We ran r²SCAN on Nb (space group No. 229) (under [110] uniaxial tensile stress) and found that its distance between the Nb-Nb neighbours that the load stretches most (at 0% tensile strain) is 2.861 Å, its distance between the Nb-Nb neighbours that the load stretches most (at 1% tensile strain) is 2.879 Å, its distance between the Nb-Nb neighbours that the load stretches most (at 1.75% tensile strain) is 2.894 Å and its distance between the Nb-Nb neighbours that the load stretches most (at 2.5% tensile strain) is 2.910 Å.